## C2GeSi (#187), uniaxial strain ε = -2% along [1-100]
PBE+D3(BJ) results
mean transverse normal strain: 0.293 %